baddeleyite-type hafnium oxide, niobium substitutional on hafnium complexed with an interstitial nitrogen atom (Nb_Hf–N_i)
functional: DFT (r2SCAN)
remark: Nb_Hf–N_i(-3) can rearrange into a lower defect; Nb_Hf–N_i can rearrange into a lower defect
E(4-/3-) - E_VBM: 4.32 eV

monoclinic scandium(III) selenide (#12), magnesium substitutional on scandium (Mg_Sc), site 2d at 0 0.5 0.5
functional: r²SCAN with HSE06 band edges
E(-/0) - E_VBM: 0.01 eV
E_CBM - E(-/0): 1.39 eV

tetragonal La2Mn2O3Se2 (101) surface (#139), MnO-terminated, with La beneath, from the bulk band edges
functional: hybrid DFT (HSE06)
E_vac − E_VBM: 3.76 eV

monoclinic praseodymium aluminum borate (10-2) surface (#15), terminated by O (out of 3 O), with a half layer of B4O6, 2 O (out of 3 O) and PrAl3 beneath, from the bulk band edges
functional: DFT (r2SCAN)
remark: 4f levels left out
E_vac − E_VBM: 8.18 eV